At the PBE level, Hf2CN (R-3m, rhombohedral) shows a density of states N(E) averaged over approximately E_F ± 0.2 eV of 0.215 states/eV per atom and a mean magnitude of the group velocity on the Fermi surface of 9.209 10⁵ m/s. At the revTPSS level, PtNiGeSi (P21/m, monoclinic) (+1.5% axial strain in the [010] direction) shows a density of states N(E) averaged over approximately E_F ± 0.2 eV of 0.367 states/eV per atom. At the rev-vdW-DF2 level, GeTaCSn (P3m1, trigonal) shows a density of states N(E) averaged over approximately E_F ± 0.2 eV of 0.491 states/eV per atom. At the revPBE level, RuIr (Pm-3m) shows a density of states N(E) averaged over approximately E_F ± 0.2 eV of 1.730 states/eV per atom, a mean magnitude of the group velocity on the Fermi surface of 3.635 10⁵ m/s, a near-E_F spin polarization of 1.92 % and a highest spin magnetic moment among all atomic sites of 0.748 Bohr magnetons.